Calculations on hafnium titanate in R-3m with RPBE+U yield a volume of 10.6 Å³/atom.
With PBE, we obtain for Ag2MnSi (silver manganese silicide) in Fm-3m a volume of 16.3 Å³/atom.
With PBE, we obtain for L12 trinickel silicide (ε_biax = +3.6% in the (111) plane) a volume of 11.3 Å³/atom.
Calculations on Ge3Mo2Si5W2 in Pm with optB88-vdW yield a volume of 14.6 Å³/atom.
Calculations on NbTiO4 (niobium titanium oxide) in Pc with PBEsol yield a volume of 9.8 Å³/atom.
Calculations on C2GeSi3 in P3m1 (external pressure of 1.5 GPa) with PBE yield a volume of 13.1 Å³/atom.
Calculations on BiO2ScTe in I4mm with PBEsol yield a volume of 17.8 Å³/atom.
With PBE, we obtain for PbZnSe2 (lead zinc selenide) in R-3m a volume of 24.3 Å³/atom.